Simulation summary

FeMnCuTe3 in Cc, #9 by a study of an altermagnet's splitting in HSE06 (with r2SCAN's k-mesh correction) (remark: from a coarse k-mesh) => mean AM spin splitting at the HSE06 level 0.064 eV
MnOF in C2/m, #12 by a test of r2SCAN+U's magnetic order (no splitting calculated) => mean AM spin splitting at the HSE06 level 0.000 eV
MgFeO5As in C2/c, #15 by a test of r2SCAN's magnetic order (no splitting calculated) => mean AM spin splitting at the HSE06 level 0.000 eV
Na2Cu(OH)4 in P21/c by a test of r2SCAN's magnetic order (no splitting calculated) => mean AM spin splitting at the HSE06 level 0.000 eV
Ru2BaO6 in P-31m, #162 by a test of r2SCAN's magnetic order (no splitting calculated) => mean AM spin splitting at the HSE06 level 0.000 eV
MnSbO3 in Pnma, #62 by a study of an altermagnet's splitting in HSE06 (with r2SCAN+U's k-mesh correction) (remark: from a coarse k-mesh) => mean AM spin splitting at the HSE06 level 0.032 eV
MnLiO2 in I4_1/a, #88 by a study of an altermagnet's splitting in HSE06 (with r2SCAN+U's k-mesh correction) (remark: from a coarse k-mesh) => mean AM spin splitting at the HSE06 level 0.179 eV
BaNiO2 in I212121 by a study of an altermagnet's splitting in HSE06 (with r2SCAN+U's k-mesh correction) => mean AM spin splitting at the HSE06 level 0.042 eV
MnPbO4 in I4_1md, #109 by a test of r2SCAN+U's magnetic order (no splitting calculated) => mean AM spin splitting at the HSE06 level 0.000 eV
NiBaF4 in Cmc2_1, #36 by a test of r2SCAN's magnetic order (no splitting calculated) => mean AM spin splitting at the HSE06 level 0.000 eV
CuNiO5S in P-1, #2 by a test of r2SCAN+U's magnetic order (no splitting calculated) => mean AM spin splitting at the HSE06 level 0.000 eV
CrMn2O6 in P4_2/mnm, #136 by a study of an altermagnet's splitting in HSE06 (with r2SCAN's k-mesh correction) (remark: from a coarse k-mesh) => mean AM spin splitting at the HSE06 level 0.032 eV